Q: What does RPBE//rev-vdW-DF2 give for the elementary step *SiH₂I₂ → *SiH₂I + *I on Si-terminated C54-TiSi₂(111) in the presence of 4.4 preadsorbed CH₃CH(CH₃)O per nm² (slab area 1.36 × 10⁻¹⁴ cm² per cell) (remark: not checked against measurements; the surface itself rearranges; the layer rearranges into a lower form than its reference; an adsorbed state may be short-lived; the layer rearranges into a higher form than its reference, and a lower one may exist; the layer has a lower arrangement that the search missed; the search may have missed a lower arrangement of the layer)?
A: The ΔrE for separately adsorbed species is 2.07 eV.

Task: estimate the rev-vdW-DF2 result for the surface reaction CH₃NC(CH₃)NCH₂(ads) + O(ads) → CH₃NC(CH₃)NCH(ads) + OH(ads) on Cu(111) (remark: not checked against measurements).
Answer: ΔrE for separately adsorbed species -0.02 eV

Q: What does optB88-vdW//rev-vdW-DF2 give for RuH₂(PF₃)₃(a) → RuH(PF₃)₃(a) + H(a) on RuAl(110)-Al/Ru (remark: this method puts whole depositions too far uphill)?
A: The ΔrE for separately adsorbed species is -0.26 eV.

Task: estimate the optB88-vdW//rev-vdW-DF2 result for the reaction BH2OC(CF3)(CHC(CF3)(O))* → hfac* + BH2* on Rh(100) (hfac: hexafluoroacetylacetonate) (remark: not checked against measurements; a lower, chelated state may have been missed).
Answer: ΔrE for separately adsorbed species -0.35 eV